DFT results

According to DFT (r2SCAN), MgAgAu (No. 63) has a mean Bader charge on magnesium atoms of 1.60 e, a mean Bader charge on silver atoms of -0.32 e and a mean Bader charge on gold atoms of -1.29 e. At the DFT (r2SCAN) level, Ag4ZnSn (P4/mmm) shows a real part of the relative permittivity at 633 nm of -25 and an absorptive part ε_2 of the complex permittivity for 633 nm light of 18. At the r2SCAN+rVV10 level, Ba3TeS2 (No. 71) shows a 5p-projected electron count per Ba site in the occupied bands of 6.0, an occupied Ba 5p band centre relative to the VBM of -12.22 eV, a 5s-projected electron count per Te site in the occupied bands of 1.8, an occupied Te 5s band centre relative to the VBM of -9.16 eV, a 5p-projected electron count per Te site in the occupied bands of 5.4 and an occupied Te 5p band centre relative to the VBM of -0.88 eV. According to DFT (r2SCAN), double perovskite Ba2YbNbO6 has a V_zz(Ba) of -0.178 ×10²¹ V/m², an asymmetry parameter η of the Ba EFG tensor of 0.00, an absolute value of the nuclear quadrupole coupling constant of barium of 1.02 MHz, a highest nuclear quadrupole resonance frequency of barium of 0.509 MHz, a V_zz(Nb) of -0.29 ×10²¹ V/m² and an asymmetry parameter η of the Nb EFG tensor of 0.00.